Computed values

Task: estimate the AM05 result for LiYOS [P4/nmm].
Answer: theoretical band gap 3.0 eV

Q: What does evGW0@r2SCAN give for orthorhombic NbKO₃ (shear strain of +1.12% between the [001] and [100] directions)?
A: The theoretical band gap is 3.8 eV.